[r2SCAN] W58Ta15B27 glass (remark: a learned potential made the glass; this method failed its lab check): total thermal conductivity at 600 K = 9.33 W/m-K
[r2SCAN] Ni69La25P6 glass (remark: a learned potential made the glass; this method failed its lab check): total thermal conductivity at 100 K = 1.41 W/m-K, total thermal conductivity at 150 K = 1.97 W/m-K, total thermal conductivity at 200 K = 2.52 W/m-K, total thermal conductivity at 250 K = 3.06 W/m-K, total thermal conductivity at 400 K = 4.71 W/m-K, total thermal conductivity at 500 K = 5.85 W/m-K
[r2SCAN] Mo65Ni35 glass (remark: a learned potential made the glass; this method failed its lab check): total thermal conductivity at 100 K = 2.77 W/m-K, total thermal conductivity at 150 K = 3.97 W/m-K, total thermal conductivity at 200 K = 5.11 W/m-K, total thermal conductivity at 250 K = 6.22 W/m-K, total thermal conductivity at 400 K = 9.52 W/m-K, total thermal conductivity at 500 K = 11.7 W/m-K
[r2SCAN] amorphous Ni70B30 (remark: a learned potential made the glass; this method failed its lab check): total thermal conductivity at 100 K = 2.80 W/m-K, total thermal conductivity at 150 K = 4.09 W/m-K, total thermal conductivity at 200 K = 5.29 W/m-K, total thermal conductivity at 250 K = 6.46 W/m-K, total thermal conductivity at 400 K = 9.86 W/m-K, total thermal conductivity at 500 K = 12.1 W/m-K
[r2SCAN] W51Zr13B36 glass (remark: a learned potential made the glass; this method failed its lab check): total thermal conductivity at 600 K = 8.17 W/m-K
[r2SCAN] amorphous Ta38Ni26B22W14 (remark: a learned potential made the glass; this method failed its lab check): total thermal conductivity at 600 K = 8.90 W/m-K
[r2SCAN] Ni68Ti12Ta11N9 glass (remark: a learned potential made the glass; this method failed its lab check): total thermal conductivity at 600 K = 9.75 W/m-K
[r2SCAN] Ni50W17B33 glass (remark: a learned potential made the glass; this method failed its lab check): total thermal conductivity at 100 K = 1.91 W/m-K, total thermal conductivity at 150 K = 2.73 W/m-K, total thermal conductivity at 200 K = 3.49 W/m-K, total thermal conductivity at 250 K = 4.24 W/m-K, total thermal conductivity at 400 K = 6.44 W/m-K, total thermal conductivity at 500 K = 7.90 W/m-K
[r2SCAN] Mo46Ni27W27 glass (remark: a learned potential made the glass; this method failed its lab check): total thermal conductivity at 100 K = 2.51 W/m-K, total thermal conductivity at 150 K = 3.60 W/m-K, total thermal conductivity at 200 K = 4.63 W/m-K, total thermal conductivity at 250 K = 5.64 W/m-K, total thermal conductivity at 400 K = 8.68 W/m-K, total thermal conductivity at 500 K = 10.7 W/m-K
[r2SCAN] W76Zr24 glass (remark: a learned potential made the glass; some cells are partly ordered; this method failed its lab check): total thermal conductivity at 600 K = 10.8 W/m-K
[r2SCAN] Zr50Ta10Si5N35 glass (remark: a learned potential made the glass; this method failed its lab check): total thermal conductivity at 100 K = 1.26 W/m-K, total thermal conductivity at 150 K = 1.77 W/m-K, total thermal conductivity at 200 K = 2.25 W/m-K, total thermal conductivity at 250 K = 2.73 W/m-K, total thermal conductivity at 400 K = 4.18 W/m-K, total thermal conductivity at 500 K = 5.17 W/m-K
[r2SCAN] Ni44Pt31P25 glass (remark: a learned potential made the glass; this method failed its lab check): total thermal conductivity at 600 K = 10.3 W/m-K
[r2SCAN] W64Si36 glass (remark: a learned potential made the glass; this method failed its lab check): total thermal conductivity at 100 K = 1.68 W/m-K, total thermal conductivity at 150 K = 2.37 W/m-K, total thermal conductivity at 200 K = 3.04 W/m-K, total thermal conductivity at 250 K = 3.70 W/m-K, total thermal conductivity at 400 K = 5.72 W/m-K, total thermal conductivity at 500 K = 7.10 W/m-K
[r2SCAN] Ni54Ti27Mo19 glass (remark: a learned potential made the glass; this method failed its lab check): total thermal conductivity at 100 K = 2.14 W/m-K, total thermal conductivity at 150 K = 3.04 W/m-K, total thermal conductivity at 200 K = 3.87 W/m-K, total thermal conductivity at 250 K = 4.67 W/m-K, total thermal conductivity at 400 K = 7.07 W/m-K, total thermal conductivity at 500 K = 8.67 W/m-K
[r2SCAN] W53Zr28Al14Cu5 glass (remark: a learned potential made the glass; this method failed its lab check): total thermal conductivity at 600 K = 9.44 W/m-K
[r2SCAN] amorphous W65Si35 (remark: a learned potential made the glass; this method failed its lab check): total thermal conductivity at 600 K = 8.94 W/m-K
[r2SCAN] Ni48Zr27P25 glass (remark: a learned potential made the glass; this method failed its lab check): total thermal conductivity at 600 K = 6.87 W/m-K
[r2SCAN] W50Ta15Si8B27 glass (remark: a learned potential made the glass; this method failed its lab check): total thermal conductivity at 100 K = 1.76 W/m-K, total thermal conductivity at 150 K = 2.49 W/m-K, total thermal conductivity at 200 K = 3.19 W/m-K, total thermal conductivity at 250 K = 3.88 W/m-K, total thermal conductivity at 400 K = 5.96 W/m-K, total thermal conductivity at 500 K = 7.39 W/m-K
[r2SCAN] Mg60Ni21Al19 glass (remark: a learned potential made the glass; this method failed its lab check): total thermal conductivity at 100 K = 3.13 W/m-K, total thermal conductivity at 150 K = 4.58 W/m-K, total thermal conductivity at 200 K = 5.96 W/m-K, total thermal conductivity at 250 K = 7.30 W/m-K, total thermal conductivity at 400 K = 11.3 W/m-K, total thermal conductivity at 500 K = 14.0 W/m-K
[r2SCAN] amorphous W59Mo33Ta8 (remark: a learned potential made the glass; some cells are partly ordered; this method failed its lab check): total thermal conductivity at 100 K = 2.42 W/m-K, total thermal conductivity at 150 K = 3.45 W/m-K, total thermal conductivity at 200 K = 4.46 W/m-K, total thermal conductivity at 250 K = 5.46 W/m-K, total thermal conductivity at 400 K = 8.47 W/m-K, total thermal conductivity at 500 K = 10.5 W/m-K
[r2SCAN] W51Y20Al12P17 glass (remark: a learned potential made the glass; the alloy has partly unmixed; this method failed its lab check): total thermal conductivity at 100 K = 1.37 W/m-K, total thermal conductivity at 150 K = 1.93 W/m-K, total thermal conductivity at 200 K = 2.47 W/m-K, total thermal conductivity at 250 K = 3.00 W/m-K, total thermal conductivity at 400 K = 4.64 W/m-K, total thermal conductivity at 500 K = 5.75 W/m-K
[r2SCAN] amorphous Mo68Ni18P14 (remark: a learned potential made the glass; this method failed its lab check): total thermal conductivity at 600 K = 11.7 W/m-K
[r2SCAN] amorphous Ni63B37 (remark: a learned potential made the glass; this method failed its lab check): total thermal conductivity at 600 K = 10.9 W/m-K
[r2SCAN] amorphous Ni44Ti27Al19P10 (remark: a learned potential made the glass; some cells are partly ordered; this method failed its lab check): total thermal conductivity at 600 K = 8.03 W/m-K